DFT results

Ba3Pd4Sn2 intermetallic (space group C2/m, no. 12) was studied in r2SCAN, where its DOS(EF) (with SOC) equals 0.63 per eV per atom.

CuAu5Zn4 intermetallic (space group P4/mmm, no. 123) was studied in r2SCAN, where its DOS(EF) (with SOC) equals 0.25 per eV per atom.

Within r2SCAN, the silver antimonide Ag2Sb (space group C2/m, no. 12) is found to have a DOS(EF) (with SOC) of 0.33 per eV per atom.

ZrNi15Sn4 intermetallic (space group P4/mmm, no. 123) was studied in r2SCAN, where its DOS(EF) (with SOC) equals 0.41 per eV per atom.

Within r2SCAN, MgTiCoPt intermetallic (space group F-43m, no. 216) is found to have a DOS(EF) (with SOC) of 0.35 per eV per atom and an E_coh with spin-orbit coupling of 4.65 eV/atom.

Rb2InSbI6 (space group R3, no. 146) was studied in r²SCAN+rVV10, where its DOS(EF) (with SOC) equals 0.00 per eV per atom.

Within r2SCAN, LaY2Pt2 intermetallic (space group P4/mbm, no. 127) is found to have a DOS(EF) (with SOC) of 0.90 per eV per atom and an E_coh with spin-orbit coupling of 5.47 eV/atom.

the manganese plutonium oxide MnPuO4 (space group Cmmm, no. 65) was studied in r²SCAN+U, where its DOS(EF) (with SOC) equals 0.31 per eV per atom.

RhPtBi2 intermetallic (space group Pm, no. 6) was studied in r2SCAN, where its DOS(EF) (with SOC) equals 0.47 per eV per atom.

Within r²SCAN+U, Sr3CrTa2O9 (space group P-3m1) is found to have a DOS(EF) (with SOC) of 0.13 per eV per atom.

HfMnRuPt intermetallic (space group F-43m, no. 216) was studied in r2SCAN, where its DOS(EF) (with SOC) equals 0.20 per eV per atom and its E_coh with spin-orbit coupling equals 5.85 eV/atom.

the calcium hafnium zirconium nitride CaHf2ZrN4 (space group Imma, no. 74) was studied in r2SCAN, where its DOS(EF) (with SOC) equals 0.20 per eV per atom and its E_coh with spin-orbit coupling equals 6.72 eV/atom.

Y4SbS2 (space group Cmcm) was studied in r2SCAN, where its DOS(EF) (with SOC) equals 0.32 per eV per atom.

Within r²SCAN+rVV10, Bi2AuSe2 (space group P21/m) is found to have a DOS(EF) (with SOC) of 0.23 per eV per atom.

Within r2SCAN, Mg2Fe3Sb (space group R-3m) is found to have a DOS(EF) (with SOC) of 0.71 per eV per atom.

Within r²SCAN+rVV10, Cs2Hg2SnCl4 (space group I4/mmm) is found to have a DOS(EF) (with SOC) of 0.07 per eV per atom.